Computed values

Crystal; Space group; Case; Functional; Remark; Result
wurtzite GaN; P63mc; Be on Ga's site next to Ca on Ga's site, charge -1, spin 1/2, about C1 symmetry, nucleus: Ga with 4 N at 1.92 to 1.96 Å, 1.96 Å from the atom with the most spin; DD-PBE0 on HSE06 geometries; the sign means little, as η is near 1; ⁶⁹Ga nuclear quadrupole coupling eQV_zz/h -12.5 MHz
β-Ga2O3; C2/m; In on Ga's site next to S on O's site, charge +1, spin 1/2, on the O site with 3 Ga at a mean 1.91 Å and the Ga site with 6 O at a mean 2.00 Å, about C1 symmetry, nucleus: Ga with 4 O at 1.81 to 1.89 Å, 2.88 Å from the atom with the most spin; r2SCAN on HSE06 geometries; this charge is never the stable one; "⁶⁹Ga nuclear quadrupole coupling eQV_zz/h 18.7 MHz; spin density integrated over the atom's Voronoi cell -0.004 electrons"